At the PBEsol ΔSCF on r2SCAN+rVV10 geometries level, a surface Rh atom (bonded to 9 Rh, and to Cl of the adsorbate; level with the adsorbate-free surface's top heavy atom; one of 3 alike) beside reacted SiCl2 (split into ClSi (on Rh) and Cl (on Rh)) on clean (111) surface of rhodium (1.01 nm⁻² coverage) (remark: its lab check passed, but had no case like this; other products may be lower) shows a Rh 3d5/2 BE (vs. EF, one-point calibration to experiment) of 306.91 eV and a Rh 3d5/2 binding energy shift relative to the substrate peak of -0.31 eV.